DFT results

| crystal | theory | result |
|---|---|---|
| Ti(cyclo[CCHCHCHCH])(N(CH3)2)3 adsorbed on Al-terminated γ-TiAl(110) | rev-vdW-DF2 | length of the longest C-C bond within the adsorbed species 1.48 angstrom |
| CH<sub>3</sub>CH(CH<sub>3</sub>)CH(CH<sub>3</sub>)CH<sub>3</sub> adsorbed on the Ru (10-11) facet | rev-vdW-DF2 | length of the longest C-C bond within the adsorbed species 1.54 angstrom; C–H bond distance in the adsorbate 1.14 angstrom |